Compound  Symmetry  Functional  Near-Fermi-level density of states (DOS, window half-width ≈ 0.2 eV) [states/eV per atom]  Mean Fermi velocity ⟨v_F⟩ [10⁵ m/s]  Hill shear modulus [GPa]  E_VRH [GPa]  Elastic constant C11 [GPa]  Elastic constant C12 [GPa]
HfPd2Cu  #139  PBEsol  0.367  5.455  72.74  193.2  238.7  167.0